## Li2Sc2IrPdSn2 (space group P-4m2)
DFT (r2SCAN) results
absorption cross section per particle volume (C$_{abs}$/V) for a small sphere immersed in water, 400 to 700 nm: 7.9 μm²/μm³
absorption cross section per particle volume (C$_{abs}$/V) for a small sphere immersed in water, 700 to 1350 nm: 6.4 μm²/μm³

## NaYCu2Sb2 (space group P-3m1)
DFT (r2SCAN) results
absorption cross section per particle volume (C$_{abs}$/V) for a small sphere immersed in water, 400 to 700 nm: 13 μm²/μm³
absorption cross section per particle volume (C$_{abs}$/V) for a small sphere immersed in water, 700 to 1350 nm: 2.7 μm²/μm³